DFT results

Task: estimate the HSE06 result for the neutral V_Zr defect (site 1 of 2) in Zr2Sn (Pnma) (supercell size: 24 atoms, chemical potential limit: Zr-rich) (remark: doubtful: it includes the strain energy of another functional's geometry).
Answer: ΔEf 2.45 eV

Task: estimate the MACE-MPA-0 (machine-learned potential) result for the neutral V_O defect (next to 1 Nb and 1 Sc) in Ba4ScNb3O12 (Im-3m) (40-atom host supercell, chemical potentials taken from the elemental phases).
Answer: ΔEf 6.18 eV

Q: What does OFR2 give for the neutral Ge_In defect in ZnIn2GeO6 (C2/m) (40-atom host supercell, chemical potentials taken from the elemental phases) (remark: doubtful: it includes the strain energy of another functional's geometry)?
A: The ΔEf is 1.56 eV.

Task: estimate the HSE06 result for the neutral V_C defect in Hf4ZrCN4 (I4mm) (50-atom host supercell, chemical potentials taken from the elemental phases) (remark: doubtful: it includes the strain energy of another functional's geometry).
Answer: ΔEf 2.00 eV

Task: estimate the PET-OMat-S (machine-learned potential) result for the neutral V_Cl defect in K2WCl4Br2 (I4/m) (36-atom host supercell, chemical potentials taken from the elemental phases).
Answer: ΔEf 2.38 eV

Task: estimate the PBEsol result for a neutral Ag-on-Pd antisite (6-fold site) in PdAgO2 (C2/m) (24-atom cell, from the pure elements).
Answer: ΔEf 2.06 eV

Task: estimate the SevenNet-0 (machine-learned potential) result for the neutral V_Ga defect (next to 2 N) in Ga4NPAs2 (Amm2) (32-atom host supercell, chemical potentials taken from the elemental phases).
Answer: ΔEf 0.68 eV

Q: What does PET-OMat-S (machine-learned potential) give for the neutral V_B defect (site 2 of 6) in B8N3P4As (Pmm2) (64-atom host supercell, chemical potentials taken from the elemental phases)?
A: The ΔEf is 1.89 eV.

Q: What does rVV10 give for a neutral S interstitial in Pt4S2Se3Te3 (P1) (24-atom cell, from the pure elements)?
A: The ΔEf is 1.04 eV.

Task: estimate the HSE06 result for a neutral Hf vacancy (site 3 of 3) in Hf10Ga6C (P-31m) (34-atom cell, from the pure elements) (remark: doubtful: it includes the strain energy of another functional's geometry).
Answer: ΔEf 4.44 eV

Q: What does r2SCAN give for a neutral O vacancy (2-fold site) in ScAgCr2O8 (I-4m2) (36-atom cell, from the pure elements) (remark: doubtful)?
A: The ΔEf is 1.93 eV.

Q: What does PBEsol+D3(BJ) give for a neutral Cu interstitial in Cs2ZnSi (Cmcm) (32-atom cell, from the pure elements) (remark: doubtful: it includes the strain energy of another functional's geometry)?
A: The ΔEf is 1.47 eV.

Q: What does HSE06 give for the neutral V_Sc defect in MgSc2Au (P4/mmm) (32-atom host supercell, chemical potentials taken from the elemental phases) (remark: doubtful: it includes the strain energy of another functional's geometry)?
A: The ΔEf is 1.67 eV.

Task: estimate the WC result for a neutral Mo vacancy in MoPd6Zn (P4/mmm) (32-atom cell, from the pure elements) (remark: doubtful: it includes the strain energy of another functional's geometry).
Answer: ΔEf 1.68 eV

Q: What does PET-MAD-S 1.6 (machine-learned potential) give for the neutral Se_S defect in Rb2As2SSe3 (P1) (32-atom host supercell, chemical potentials taken from the elemental phases)?
A: The ΔEf is 0.15 eV.

Task: estimate the PET-OMat-S (machine-learned potential) result for the neutral V_Mn defect (12-fold site) in TiMn12 (C2/m) (supercell size: 26 atoms, chemical potential limit: Ti-rich).
Answer: ΔEf 1.77 eV

Task: estimate the PBEsol result for the neutral V_Ti defect in ZrTiPd (P4/mmm) (54-atom host supercell, chemical potentials taken from the elemental phases).
Answer: ΔEf 2.58 eV

Task: estimate the r2SCAN result for the neutral V_Sn defect in Pd9Sn2Bi (P4/mmm) (24-atom host supercell, chemical potentials taken from the elemental phases).
Answer: ΔEf 3.09 eV

Q: What does PBEsol+D3 give for the neutral Li_i defect in BaSrGa4O8 (P-31m) (42-atom host supercell, chemical potentials taken from the elemental phases) (remark: doubtful: it includes the strain energy of another functional's geometry)?
A: The ΔEf is -0.04 eV.

Q: What does MS2 give for the neutral V_Pt defect (next to 2 S and 4 Se) in a sheet of Pt2SSe3 (24-atom host supercell, chemical potentials taken from the elemental phases) (remark: doubtful: it includes the strain energy of another functional's geometry)?
A: The ΔEf is 3.53 eV.

Task: estimate the optB88-vdW result for a neutral Ag-on-Zr antisite in Zr2AgAl2 (P4/mbm) (40-atom cell, from the pure elements) (remark: doubtful: it includes the strain energy of another functional's geometry).
Answer: ΔEf 1.43 eV

Task: estimate the r2SCAN+D4 result for a neutral Sr vacancy in BaSrSiO4 (P21/m) (28-atom cell, from the pure elements).
Answer: ΔEf 9.34 eV

Q: What does r2SCAN+D3(BJ)-ATM give for the neutral O_i defect in Hf5C4N (C2/m) (30-atom host supercell, chemical potentials taken from the elemental phases) (remark: doubtful: it includes the strain energy of another functional's geometry)?
A: The ΔEf is 1.12 eV.

Q: What does OFR2 give for the neutral Pd_Al defect in SrPd2Al (P63/mmc) (32-atom host supercell, chemical potentials taken from the elemental phases) (remark: doubtful: it includes the strain energy of another functional's geometry)?
A: The ΔEf is 1.15 eV.

Task: estimate the r2SCAN+SOC result for the neutral Zr_Hf defect in HfZrCGe (P-6m2) (32-atom host supercell, chemical potentials taken from the elemental phases) (remark: doubtful: it includes the strain energy of another functional's geometry).
Answer: ΔEf -0.03 eV

Q: What does r2SCAN give for a neutral Cr-on-Na antisite in Na2CrO4 (I-42m) (28-atom cell, from the pure elements) (remark: doubtful)?
A: The ΔEf is 0.95 eV.

Task: estimate the r2SCAN+SOC result for a neutral Te vacancy in ScAsTe (P4/nmm) (24-atom cell, from the pure elements) (remark: doubtful: it includes the strain energy of another functional's geometry).
Answer: ΔEf 1.45 eV

Task: estimate the r2SCAN result for the neutral Ga_i defect in InCrGaF6 (C2) (27-atom host supercell, chemical potentials taken from the elemental phases).
Answer: ΔEf 1.35 eV

Q: What does r2SCAN give for the neutral O_i defect in In2Ga5As6Sb (R3m) (42-atom host supercell, chemical potentials taken from the elemental phases)?
A: The ΔEf is -1.01 eV.

Task: estimate the PET-OMAD-S (machine-learned potential) result for the neutral V_Nb defect in Nb4ZnSi (P4/mcc) (24-atom host supercell, chemical potentials taken from the elemental phases).
Answer: ΔEf 2.85 eV

Q: What does PET-OMat-S (machine-learned potential) give for the neutral Au_Sc defect in Sc2PdAu (P4/mmm) (32-atom host supercell, chemical potentials taken from the elemental phases)?
A: The ΔEf is 0.39 eV.

Task: estimate the PET-OMat-S (machine-learned potential) result for the neutral Pd_W defect in WPd2 (Immm) (supercell size: 27 atoms, chemical potential limit: Pd-rich).
Answer: ΔEf -0.32 eV